DFT results

Compound & Space group & Case & Method & Result \\
\hline
ottemannite Sn2S3 & Pnma & - & full matrix elements in PBEsol, on HSE06's bands & hole mobility μ_h (full matrix elements) 34 cm²/(V s) \\
Ta6Nb5Rh & Immm & (100) surface & PBEsol & work function 4.67 eV \\
Ti2VO4 & No. 43 & temperature: 300 & Boltzmann equation in the hybrid HSE06 & average phonon broadening relative to mode frequency at 300 K from the BTE with the HSE06 hybrid functional 1.40 %; ratio of coherences' conductivity κ_C to total lattice thermal conductivity at 300 K (Boltzmann equation, HSE06) 5.00 % \\
Mg3MoN4 & No. 31 & (230) face & r2SCAN+rVV10 & E_surf 1.49 J m-2 \\
Sn3GeTe4 & No. 160 & - & r2SCAN+rVV10 with the gap of HSE06, with independent particles & film k at 248 nm 2.04; 248 nm refractive index (RI) of the film 0.84 \\
Y3Ni2Cu9 & No. 71 & - & r2SCAN & intermediate-to-maximum principal plasma frequency ratio 0.73; solar absorption efficiency of a flat surface 34 %; daylight transmittance at a film thickness of 200 nm 0.00 %; −ε′/ε″ (555 nm) 0.43; reflectivity at 555 nm 58 %; 555 nm reflectivity contrast between light polarizations 7 points \\
MnCoGa2 & No. 123 & (102) face & r2SCAN & E_surf 1.30 J m-2 \\
YZrNi2P2 & P-3m1 & - & r2SCAN & calculated energy band gap 0.00 eV \\
Au2GeTe2Se & No. 44 & - & r2SCAN+rVV10 & V/N 28.1 Å^3/atom \\
hexagonal Y2O2S & No. 164 & - & an optimally tuned hybrid (PBE-based) & tuned fraction of short-range exact exchange 33.3 %; Wannier function spread (tuning orbital) 2.20 Å² \\
In3SbS6 & No. 11 & (201) face & r2SCAN+rVV10 & ionization potential 6.27 eV \\
TiTaN & No. 156 & - & r2SCAN & ρ 10.52 g/cm3; decomposition energy (negative if stable) 42 meV atom⁻¹; atomisation energy per atom 7.08 eV atom⁻¹; Fermi-level density of states 0.26 per eV per atom \\
PrPtIn & P-62m & - & Meep, on r2SCAN & WGP extinction ratio at 365 nm 31.1 dB; wire-grid transmittance T at λ = 365 nm 66 % \\
Lu2TiO5 & No. 40 & - & r2SCAN & formation energy from the elements -3.63 eV atom⁻¹ \\
TiSn2O4 & No. 135 & - & r2SCANh & formation energy from the elements -2.20 eV atom⁻¹ \\
Rb2MgSiTe4 & No. 121 & - & Boltzmann equation in r2SCAN & wave-like tunneling fraction of the lattice thermal conductivity at 300 K from the Boltzmann transport equation with r2SCAN 8.43 %; max-to-min anisotropy ratio of the phonon thermal conductivity at 300 K from r²SCAN BTE calculations 2.39; lowest principal lattice thermal conductivity at 300 K from the phonon Boltzmann equation with r2SCAN force constants 0.64 W/(m K); average phonon broadening relative to mode frequency at 300 K from the BTE with the r2SCAN functional 2.39 %; κ_l,avg (300 K, phonon BTE, r2SCAN) 0.93 W/(m K) \\